HSE12s run on HfMoSn₂Se₈ (C2/m), free-standing 2D crystal, 2-layer-thick film (remark: not the ground state) finished: calculated band gap = 0.00 eV
MS-B86bl run on ordered Mg₀.₅Zn₀.₅La (Fm3̄m), neutral zinc-on-magnesium antisite, pure-element reservoirs, 32-atom supercell finished: defect formation energy = -0.56 eV
DFT (PBEsol) run on Cu₄BiP₁₀ (R3m), neutral phosphorus monovacancy (site 2 of 4), pure-element reservoirs, 30-atom supercell finished: defect formation energy = 2.29 eV
r²SCAN+D3(BJ) run on 4H-NbSe₂ (P6̄m2), oxygen substitutional on selenium (site 3 of 4), substitution level 1/24 finished: density of states within about 0.4 eV of the Fermi level = 0.710 states/eV per atom
HSE06 hybrid DFT run on CdSnHg₂Se₄(110) (Pmn2₁), thickness t = 11.4 Å finished: calculated smallest direct gap = 1.681 eV
rVV10 run on SnNb₂MoS₈ (P3m1), neutral sulfur monovacancy (site 7 of 8), 36-atom supercell (remark: doubtful: the cells may be in different spin or electronic states, so their differences needn't come from the stated change) finished: spin polarisation near the Fermi level = -9.08 %, net spin moment of the cell = 0.833 μB
Stillinger-Weber (force field) run on Cd4ZnSe2Te3 (R3m) (remark: without LO-TO splitting) finished: top optical phonon = 289 cm-1
r²SCAN+D3(BJ) run on In3AlAs4 (Amm2), neutral As vacancy (next to 2 Al and 2 In), 32-atom cell finished: net spin moment of the cell = 1 μB, largest spin moment on one atom = 0.119 μB
vdW-DF3-opt2 run on BiTlF₆ (R3̄), antimony substitutional on bismuth, substitution level 1/4 (remark: doubtful) finished: calculated widest gap near the Fermi level = 1.783 eV
PET-OMat-S (machine-learned potential) run on RbAgF2 (R-3m), (10-10) surface, 4.7 Å film finished: surface energy = 0.28 J/m2
r²SCAN+rVV10 run on LaHBr₂ (P6₃/mmc), free-standing 2D crystal, 3-layer-thick film finished: calculated band gap = 4.33 eV
DFT (PBEsol) run on KVS₂O₈ (R3̄), neutral oxygen monovacancy (4-fold site), 36-atom supercell finished: mean outward shift of the defect site's first shell of neighbours = -0.081 Å, largest shift of a host atom = 0.223 Å